Computed values

crystal & symmetry & case & functional & remark & nearest-neighbor N-Te distance (charge state -1) [Å] \\
\hline
BiSbTe$_{3}$ & P2/m & N in an interstitial position (N$_{i}$), chemically ordered alloy & HSE06 & this charge state isn't settled & 2.05 \\